Calculated properties

Pt₄Pd₅Zn (space group Pmmm)
functional: DFT-r2SCAN
DOS within ~0.2 eV of EF: 1.349 states/eV per atom

HfPdZn2 (space group F-43m)
functional: r²SCAN+rVV10
DOS within ~0.2 eV of EF: 0.376 states/eV per atom
mean magnitude of the group velocity on the Fermi surface: 5.161 10⁵ m/s

Cr₂Pd₆Ni (0 1 0) surface (space group Fmmm), 11.1 Å film
functional: DFT-r2SCAN
remark: not the ground state
DOS within ~0.2 eV of EF: 1.020 states/eV per atom
spin polarization around the Fermi energy: 28.86 %
maximum atom-resolved spin moment: 3.060 μ_B

TaW₃, (010)-oriented film, about 9 Å thick ({110} on the underlying cubic axes), with Mo for the outermost Ta
functional: SCAN+rVV10
remark: doubtful
DOS within ~0.2 eV of EF: 0.664 states/eV per atom

Pt₂NiSi₄ (11-20) surface (space group R-3m), 9.4 Å film
functional: HISS
DOS within ~0.2 eV of EF: 0.283 states/eV per atom

Ti₂Nb (0 0 1) surface (space group I4/mmm), 13.1 Å film
functional: r²SCAN+SOC
DOS within ~0.2 eV of EF: 1.723 states/eV per atom

Pu₂Pt₂In (space group P4/mbm)
functional: DFT-PBEsol
remark: not the ground state
DOS within ~0.2 eV of EF: 3.155 states/eV per atom
spin polarization around the Fermi energy: 81.30 %
maximum atom-resolved spin moment: 4.709 μ_B

VIr₂Al₈ (0 0 1) surface (space group Immm), 5.5 Å film
functional: TM
DOS within ~0.2 eV of EF: 0.644 states/eV per atom

Cu₂SnTe₃ (0 1 0) surface (space group Imm2), 12.9 Å film
functional: r²SCAN+SOC
DOS within ~0.2 eV of EF: 0.072 states/eV per atom

L12 TaIr₃ (3 1 1) surface, 3.5 Å film
functional: DFT-r2SCAN
DOS within ~0.2 eV of EF: 1.242 states/eV per atom

Sc₃Se, (001)-oriented film, about 8 Å thick, with In for the outermost Sc
functional: DFT-r2SCAN
DOS within ~0.2 eV of EF: 0.687 states/eV per atom

Ba₃Au (11-20) surface (space group R-3m), 11.5 Å film
functional: DFT-r2SCAN
DOS within ~0.2 eV of EF: 1.226 states/eV per atom

Hf₆InN (11-20) surface (space group R-3), 4.2 Å film
functional: DFT-HSE06
DOS within ~0.2 eV of EF: 0.640 states/eV per atom

YFeIrSi₂ (1 0 0) surface (space group I-4m2), 8.0 Å film
functional: DFT-HSE06
DOS within ~0.2 eV of EF: 0.370 states/eV per atom
spin polarization around the Fermi energy: 21.87 %
maximum atom-resolved spin moment: 2.970 μ_B

NbNiSi (space group Pnma), (001) surface, 3.5 Å film
functional: SG4
DOS within ~0.2 eV of EF: 0.810 states/eV per atom

CaRuO₃ (11-20) surface (space group R-3c), 5.5 Å film
functional: DFT-PBEsol
DOS within ~0.2 eV of EF: 0.583 states/eV per atom
maximum atom-resolved spin moment: 0.000 μ_B